{"formula": "trigonal Ti4V2C3N3", "sg": "P3m1, #156", "xc": "HSE", "B_0 [GPa]": 311}
{"formula": "hexagonal nickel indium tin antimonide (Ni6In2SnSb)", "sg": "P-6m2, #187", "xc": "PET-OMat-S (machine-learned potential)", "B_0 [GPa]": 122}
{"formula": "monoclinic MoCrAsP3", "sg": "Cm, #8", "xc": "PET-OMat-S (machine-learned potential)", "B_0 [GPa]": 140}
{"formula": "tetragonal CuGa3P2Se2", "sg": "P-4m2, #115", "xc": "GGA-PBEsol", "B_0 [GPa]": 78}
{"formula": "cubic barium iridium germanide (BaIrGe)", "sg": "P213, #198", "xc": "PET-MAD-S 1.6 (machine-learned potential)", "B_0 [GPa]": 79}
{"formula": "monoclinic Ru-Zn-Cd compound RuZn3Cd3", "sg": "C2/m, #12", "xc": "GGA-PBEsol", "B_0 [GPa]": 103}
{"formula": "Cd2STe", "sg": "I-42d", "xc": "HSE", "B_0 [GPa]": 48}
{"formula": "K4Cu2AsSb", "sg": "Amm2", "xc": "r²SCAN", "B_0 [GPa]": 22}
{"formula": "orthorhombic La-Rh-Pt compound LaRh2Pt3", "sg": "Cmmm, #65", "xc": "SevenNet-0 (machine-learned potential)", "B_0 [GPa]": 164}
{"formula": "ilmenite MgSnO3", "xc": "r²SCAN", "B_0 [GPa]": 162}
{"formula": "monoclinic ordered Hf0.5Zr0.5N", "sg": "C2/m, #12", "xc": "SevenNet-0 (machine-learned potential)", "B_0 [GPa]": 258}
{"formula": "rhombohedral Cr-Fe compound Cr3Fe", "sg": "R-3m, #166", "xc": "MACE-MPA-0 (machine-learned potential)", "B_0 [GPa]": 193}
{"formula": "rhombohedral strontium germanide (SrGe2)", "sg": "R-3m, #166", "xc": "PET-OMAD-S (machine-learned potential)", "B_0 [GPa]": 47}
{"formula": "rhombohedral iron germanide (Fe3Ge2)", "sg": "R-3m, #166", "xc": "GGA-PBEsol", "B_0 [GPa]": 169}
{"formula": "orthorhombic titanium cobalt arsenide (TiCoAs)", "sg": "Pnma, #62", "xc": "GGA-PBEsol", "B_0 [GPa]": 199}
{"formula": "TaNbO5", "sg": "Cm", "xc": "GGA-PBEsol", "B_0 [GPa]": 64}
{"formula": "tetragonal barium niobium rhodium arsenide (BaNbRhAs2)", "sg": "I-4m2, #119", "xc": "GGA-PBEsol", "B_0 [GPa]": 77}
{"formula": "orthorhombic Sr-Pt-In compound SrPt2In3", "sg": "Cmcm, #63", "xc": "GGA-PBEsol", "B_0 [GPa]": 80}
{"formula": "monoclinic silver gold telluride (AgAuTe)", "sg": "C2/m, #12", "xc": "PET-OMat-S (machine-learned potential)", "remark": "doubtful: it relaxed to a cell whose proportions differ from the given one's by over 8%", "B_0 [GPa]": 20}
{"formula": "rhombohedral Bi2PoSe2", "sg": "R3m, #160", "xc": "vdW-DF-C09", "B_0 [GPa]": 47}
{"formula": "orthorhombic CuPSe", "sg": "Pnma, #62", "xc": "PET-OMat-S (machine-learned potential)", "B_0 [GPa]": 70}
{"formula": "L12 Ni3Ge", "xc": "GGA-PBEsol", "B_0 [GPa]": 217}
{"formula": "triclinic copper tantalum niobium oxide (Cu3TaNbO8)", "sg": "P1, #1", "xc": "HSE", "remark": "not the ground state", "B_0 [GPa]": 117}
{"formula": "monoclinic FeCo4PdPt5Cu", "sg": "Pm, #6", "xc": "MACE-MPA-0 (machine-learned potential)", "B_0 [GPa]": 212}
{"formula": "triclinic Ti2Co3NiSi3Ge", "sg": "P1, #1", "xc": "PET-OMat-S (machine-learned potential)", "B_0 [GPa]": 166}
{"formula": "monoclinic Cu2B2S2TeSe", "sg": "C2, #5", "xc": "HSE03+SOC", "B_0 [GPa]": 91}
{"formula": "V5Ru2Fe", "sg": "I4/mmm", "xc": "GGA-PBEsol", "B_0 [GPa]": 256}
{"formula": "trigonal Pt-Au-Sn compound Pt2AuSn6", "sg": "P-31m, #162", "xc": "GGA-PBEsol", "B_0 [GPa]": 83}
{"formula": "tetragonal lanthanum copper phosphide (LaCu2P2)", "sg": "P4/nmm, #129", "xc": "PET-MAD-S 1.6 (machine-learned potential)", "B_0 [GPa]": 96}
{"formula": "Sc2IrO6", "sg": "P42/mnm", "xc": "GGA-PBEsol", "B_0 [GPa]": 194}
{"formula": "Sc6Ir5", "sg": "Immm", "xc": "GGA-PBEsol", "B_0 [GPa]": 152}
{"formula": "tetragonal Sc-Zr-Al compound ScZrAl", "sg": "I4mm, #107", "xc": "GGA-PBEsol", "B_0 [GPa]": 89}